## scheelite-type VYO4, p-type transport
r2SCAN + SOC results
Seebeck coefficient at 300 K and a carrier concentration of 1e+18 cm⁻³: 723 μV/K
Seebeck coefficient at 300 K and a carrier concentration of 1e+19 cm⁻³: 524 μV/K
Seebeck coefficient at 300 K and a carrier concentration of 1e+20 cm⁻³: 329 μV/K
Seebeck coefficient at 300 K and a carrier concentration of 1e+21 cm⁻³: 153 μV/K

## SnCdAg2Te3S (space group Cm, no. 8), negative charge carriers (e⁻)
HSE06 + SOC results
Seebeck coefficient at 300 K and a carrier concentration of 1e+18 cm⁻³: -213 μV/K
Seebeck coefficient at 300 K and a carrier concentration of 1e+19 cm⁻³: -75 μV/K
Seebeck coefficient at 300 K and a carrier concentration of 1e+20 cm⁻³: -44 μV/K

## AlInCu2Se4 (space group I-42m, no. 121), negative charge carriers (e⁻)
HSE06 + SOC results
Seebeck coefficient at 300 K and a carrier concentration of 1e+18 cm⁻³: -242 μV/K
Seebeck coefficient at 300 K and a carrier concentration of 1e+19 cm⁻³: -88 μV/K
Seebeck coefficient at 300 K and a carrier concentration of 1e+20 cm⁻³: -26 μV/K

## PtSr4O6 (space group R-3c, no. 167), negative charge carriers (e⁻)
HSE06 + SOC results
Seebeck coefficient at 300 K and a carrier concentration of 1e+18 cm⁻³: -762 μV/K
Seebeck coefficient at 300 K and a carrier concentration of 1e+19 cm⁻³: -563 μV/K
Seebeck coefficient at 300 K and a carrier concentration of 1e+20 cm⁻³: -365 μV/K
Seebeck coefficient at 300 K and a carrier concentration of 1e+21 cm⁻³: -166 μV/K